Computed values

Hf6Mn3NiIr2 (space group Immm) by mBEEF (remark: doubtful: it includes the strain energy of another functional's geometry) → enthalpy of formation -0.54 eV/atom
monoclinic Zr2TiPdSi4 (space group Pm, No. 6) by PET-OMat-S (machine-learned potential) → enthalpy of formation -0.66 eV/atom
cubic HfCu4Ga (space group F-43m, No. 216) by HSE06 → enthalpy of formation -0.11 eV/atom
tetragonal Sc2PdAu3 (space group P4mm, No. 99) by r2SCAN+SOC → enthalpy of formation -0.91 eV/atom
rhombohedral double perovskite Ba2BiTaO6 by r2SCAN → enthalpy of formation -2.77 eV/atom
MnFe3Au2C2 (space group Pm) by r2SCAN+rVV10 (remark: doubtful: it includes the strain energy of another functional's geometry) → enthalpy of formation 0.10 eV/atom
trigonal Cd2Mg2SeTe3 (space group P3m1, No. 156) by PBEsol → enthalpy of formation -0.67 eV/atom
Be2Zn2Te3Se (space group Pm) by r2SCAN+D3(BJ)-ATM (remark: doubtful: it includes the strain energy of another functional's geometry) → enthalpy of formation -0.54 eV/atom
rhombohedral Cs2AuI (space group R-3m, No. 166) by vdW-DF2 → enthalpy of formation -1.31 eV/atom
tetragonal LaIr2GeSi (space group I4mm, No. 107) by HSE06 (remark: doubtful: it includes the strain energy of another functional's geometry) → enthalpy of formation -1.09 eV/atom
tetragonal CaAcGaO4 (space group I4mm, No. 107) by PBEsol → enthalpy of formation -2.78 eV/atom
tetragonal MgHf2Pd3 (space group P4/mmm, No. 123) by LDA → enthalpy of formation -0.69 eV/atom
orthorhombic HfSnGe2O8 (space group Pmmm, No. 47) by r2SCAN → enthalpy of formation -2.25 eV/atom
Zr3AgAu5Al3 (space group Imm2) by PBEsol → enthalpy of formation -0.54 eV/atom
La2Cu2GeAl (space group P-6m2) by r2SCAN → enthalpy of formation -0.52 eV/atom
tetragonal Ni6SiGa (space group P4/mmm, No. 123) by vdW-DF-C09 (remark: doubtful: it includes the strain energy of another functional's geometry) → enthalpy of formation -0.39 eV/atom